compound; symmetry; theory; result
tetragonal AuPt2Zn; P4/mmm, #123; r2SCAN meta-GGA; "elastic modulus c11 288 GPa; elastic modulus c12 141 GPa; elastic modulus c13 181 GPa; elastic modulus c33 226 GPa; elastic modulus c44 61.5 GPa; elastic modulus c66 39.4 GPa"
orthorhombic CrCs2S4Zn; Fddd, #70; r2SCAN+rVV10 shifted to the HSE06 gap; "refractive index extrapolated to infinite wavelength 2.11; high-frequency dielectric constant ε∞ 4.44; 589 nm refractive index 2.28; Δn(λ → ∞) 0.163; birefringence (λ = 589 nm) 0.197; photon energy at which the direct absorption coefficient reaches 1 μm⁻¹ 2.46 eV"
monoclinic Au3Cu2Zn4; C2/m, #12; r2SCAN meta-GGA; "elastic modulus c11 165 GPa; elastic modulus c12 134 GPa; elastic modulus c13 111 GPa; elastic modulus c22 149 GPa; elastic modulus c23 127 GPa; elastic modulus c33 162 GPa"
CaScNi2Ga; Imm2; r2SCAN meta-GGA; "average atomic basin volume of calcium from Bader analysis 13.0 Å³; average atomic basin volume of scandium from Bader analysis 12.9 Å³; average atomic basin volume of nickel from Bader analysis 19.7 Å³; average atomic basin volume of gallium from Bader analysis 21.3 Å³"